Simulation summary

compound & method & remark & ΔE$_{seg}$ (reference: most stable solute site in bulk Ir, negative = segregation favored) [eV] \\
\hline
Cl in fcc Ir: grain-boundary diffusion, Σ9 (221)[1$\bar{1}$0] symmetric tilt & r2SCAN & this method missed its lab check & -1.66 \\